RbMgAsCl6 in P312 / HSE06 / unit-cell edge length a 6.528 Å / lattice parameter c 7.404 Å / density 2.415 g/cm³ / average nearest-neighbor distance ⟨d$_{NN}$⟩ 2.595 Å / mean interatomic distance between chlorine and its 2 nearest neighbouring atoms 2.506 Å
Zn$_2$Ni$_2$NbTi in #164, under 5 GPa / r2SCAN / unit-cell edge length a 4.216 Å / lattice parameter c 5.062 Å / density 8.288 g/cm³ / average nearest-neighbor distance ⟨d$_{NN}$⟩ 2.467 Å / minimum first-shell coordination distance d$_{min}$ of Zn 2.435 Å / distance from zinc to the furthest atom in its first coordination sphere 2.763 Å
Co$_3$NbSi$_4$ in #146 / r2SCAN / unit-cell edge length a 6.407 Å / lattice parameter c 8.231 Å / density 6.504 g/cm³ / average nearest-neighbor distance ⟨d$_{NN}$⟩ 2.317 Å
AlAsO4 in P3121 / r2SCAN / unit-cell edge length a 5.034 Å / lattice parameter c 11.27 Å / density 3.343 g/cm³ / average nearest-neighbor distance ⟨d$_{NN}$⟩ 1.687 Å; vs measured: a = 5.04, c = 11.24 Å (hexagonal), density 3.25 g/cm³ (trigonal, 298 K)
Au$_5$Ni in #65 / r2SCAN / unit-cell edge length a 4.087 Å / lattice parameter b 11.97 Å / lattice parameter c 4.021 Å / density 17.61 g/cm³ / average nearest-neighbor distance ⟨d$_{NN}$⟩ 2.787 Å
t-hafnium dioxide, under uniaxial strain of +2% in the [110] direction / r2SCAN / unit-cell edge length a 3.604 Å / lattice parameter c 5.188 Å / density 10.38 g/cm³ / average nearest-neighbor distance ⟨d$_{NN}$⟩ 2.066 Å / minimum first-shell coordination distance d$_{min}$ of Hf 2.066 Å / distance from hafnium to the furthest atom in its first coordination sphere 2.066 Å; vs measured: unstrained HfO2 (tetragonal, P42/nmc): density 10.1 g/cm³
Sr$_3$GeO$_5$ in #215, under 5 GPa / HSE06 / unit-cell edge length a 5.220 Å / density 4.849 g/cm³ / average nearest-neighbor distance ⟨d$_{NN}$⟩ 2.083 Å / minimum first-shell coordination distance d$_{min}$ of O 1.737 Å / distance from oxygen to the furthest atom in its first coordination sphere 2.784 Å / volumetric strain -4.908 %
InGa2AlSb4 in P-42m / HSE06 / unit-cell edge length a 6.244 Å / lattice parameter c 6.257 Å / density 5.229 g/cm³ / average nearest-neighbor distance ⟨d$_{NN}$⟩ 2.691 Å
GaIn$_4$P$_3$Sb$_2$ in #160, +0.8% isotropic strain within the (11$\bar{2}$0) plane / r2SCAN / unit-cell edge length a 4.313 Å / lattice parameter c 53.53 Å / density 5.037 g/cm³ / average nearest-neighbor distance ⟨d$_{NN}$⟩ 2.597 Å / minimum first-shell coordination distance d$_{min}$ of Sb 2.664 Å / distance from antimony to the furthest atom in its first coordination sphere 2.837 Å
Tl$_2$LaAcSe$_2$S$_2$ in #10 / r2SCAN / unit-cell edge length a 7.667 Å / lattice parameter b 4.426 Å / lattice parameter c 7.994 Å / density 6.455 g/cm³ / average nearest-neighbor distance ⟨d$_{NN}$⟩ 3.054 Å / β angle of the conventional unit cell 109.0 deg
Pd$_3$InCdSi in #160 / r2SCAN / unit-cell edge length a 5.546 Å / lattice parameter c 11.24 Å / density 9.557 g/cm³ / average nearest-neighbor distance ⟨d$_{NN}$⟩ 2.580 Å / mean interatomic distance between indium and its 16 nearest neighbouring atoms 3.106 Å
VNbF$_6$ in #139 / PBEsol / unit-cell edge length a 5.642 Å / lattice parameter c 7.916 Å / density 3.398 g/cm³ / average nearest-neighbor distance ⟨d$_{NN}$⟩ 1.980 Å / minimum first-shell coordination distance d$_{min}$ of Nb 1.986 Å / distance from niobium to the furthest atom in its first coordination sphere 2.005 Å
Al$_2$GaInP$_4$ in #38 / r2SCAN / unit-cell edge length a 3.941 Å / lattice parameter b 7.896 Å / lattice parameter c 11.13 Å / density 3.475 g/cm³ / average nearest-neighbor distance ⟨d$_{NN}$⟩ 2.384 Å
Cu$_2$NiSi in #119 / PBEsol / unit-cell edge length a 3.582 Å / lattice parameter c 6.900 Å / density 8.025 g/cm³ / average nearest-neighbor distance ⟨d$_{NN}$⟩ 2.486 Å
CoTiGe in #187 / r2SCAN / unit-cell edge length a 4.027 Å / lattice parameter c 2.907 Å / density 7.299 g/cm³ / average nearest-neighbor distance ⟨d$_{NN}$⟩ 2.464 Å / mean interatomic distance between cobalt and its 3 nearest neighbouring atoms 2.325 Å
GaIn$_2$Sb$_3$ in #119 / PBEsol / unit-cell edge length a 4.511 Å / lattice parameter c 19.20 Å / density 5.648 g/cm³ / average nearest-neighbor distance ⟨d$_{NN}$⟩ 2.746 Å